At the r2SCAN+rVV10 level, BuNH2 adsorbed on bare Ru(0001) (coverage 0.99 per nm², intact) shows a Q_Bader(adsorbate), net of 0.09 e and a change in work function on adsorption (ΔΦ) of -1.30 eV.
According to rev-vdW-DF2, Mo(PhEt) adsorbed on Mo(110) precovered with 8.0 O per nm² (1.12 nm² cell, PhEt: ethylbenzene) has an adsorbate net charge from Bader charge analysis of 0.62 e, a ΔΦ_ads of -1.27 eV and a top harmonic vibrational frequency of the adsorbed species of 3115 cm^-1.